Compound; Space group; Theory; Remark; E_f [eV/atom]
Sc4GeTe7; P-3m1, no. 164; rev-vdW-DF2; -; -1.0
ScRuPd; Imma; PBEsol; doubtful: it includes the strain energy of another functional's geometry; -0.4
NbNa2NO6; R32, no. 155; PBEsol; -; -1.4
FeAuSe2; R3m, no. 160; revPBE; -; 0.0
Hg8SSe3Te4; C2/m, no. 12; LDA; doubtful: it includes the strain energy of another functional's geometry; -0.1
Lu4PO4Cl; C2/m; SevenNet-0 (machine-learned potential); -; -3.0
SnHg2CaO5; P3m1, no. 156; SevenNet-l3i5 (machine-learned potential); doubtful: it includes the strain energy of another functional's geometry; -1.0
AlGa2YN4; R3m, no. 160; r2SCAN; -; -0.8